First-principles data

Q: What does r2SCAN+rVV10 give for an isolated slab with 5 metal-atom layers built from bulk P21/c ZrO2 in the (-111) orientation (surface loading of 3 NH3 for every 44 Å² of each face) (remark: not checked against measurements)?
A: The mean cation–O bond length for 4-coordinate O at the surface is 2.19 Å, the Bader partial charge averaged over surface oxygen atoms bridging 4 cations is -1.36 e, the average metal–OH bond length of surface μ_1-OH is 2.15 Å and the net Bader charge averaged over surface OH units each bonded to 1 metal ion is -0.73 e.

Task: estimate the r2SCAN+rVV10 result for a polar o-phase (Pca21) HfO2 (100) film with 6 layers of metal ions and vacuum on both sides (P ∥ c, 2 HCl(ads) per face, 25 Å² cell) (remark: not checked against measurements).
Answer: mean cation–O bond length for 4-coordinate O at the surface 2.19 Å, Bader partial charge averaged over surface oxygen atoms bridging 4 cations -1.34 e, mean d(M–OH) for surface OH bonded to 2 cations 2.05 Å and ⟨q_Bader⟩ of μ_2-OH at the surface -0.64 e